Computed values

Compound; Case; Functional; Remark; out-of-plane polar displacement of cations relative to anions in cation layer 2 [Å]; out-of-plane polar displacement of cations relative to anions in cation layer 3 [Å]; out-of-plane polar displacement of cations relative to anions in cation layer 4 [Å]; out-of-plane polar displacement of cations relative to anions in cation layer 5 [Å]; out-of-plane polar displacement of cations relative to anions in cation layer 6 [Å]; out-of-plane polar displacement of cations relative to anions in cation layer 7 [Å]
(001)-oriented polar orthorhombic ZrO2 (space group Pca2_1) between short-circuited (110)-oriented tungsten electrodes; 8 cation planes thick, bcc W strained to fit the film, abrupt single-domain model, polarization counted from cubic fluorite, with 1 O removed for each outermost cation at its top interface, polarized toward the top interface, planes counted from the interface that the polarization points away from; r²SCAN+rVV10; not checked against measurements; 0.21; 0.22; 0.23; 0.23; 0.22; 0.21